Computed values

| formula | case | method | remark | result |
|---|---|---|---|---|
| COOH* on Rh(111) at an EtCp precoverage of 1.9 nm⁻² | slab cell with a surface area of 1.57 nm² | rev-vdW-DF2 | this method missed its lab check on clean surfaces | formation energy (against H2O(g), CH4(g) and H2(g)) 1.11 eV |
| the gas-phase protolysis Sn(CH3)F3 + HF → SnF4 + CH4 | - | ωB97X-D3(BJ) | - | Sn-F distance (new bond in the first product) 1.88 Å; Sn-F Mayer bond order (new bond in the first product) 0.91; Hirshfeld charge on the Sn in the first product 0.98 e; H-C distance (new bond in the second product) 1.10 Å; H-C Mayer bond order (new bond in the second product) 1.00 |
| ferroelectric orthorhombic hafnium oxide | H–Sc defect pair (Hᵢ–Sc_Hf), charge 0, C1 symmetry, local vibrational mode: the 3rd highest of 3, a bend or wag of H across its bond to O | PBEsol at r2SCAN's lattice | may lie within the host's longitudinal optical band | harmonic wavenumber 769 cm-1 |
| NH₂ on acac-precovered Ru(101̄5) (1.8 acac/nm²) | 1.69 nm² cell, acac: acetylacetonate | RPBE//rev-vdW-DF2 | the same calculation in rev-vdW-DF2 missed its lab check on clean surfaces; the clean surface's cell may differ in width | change in adsorption energy from the clean surface (positive if weaker) 0.33 eV |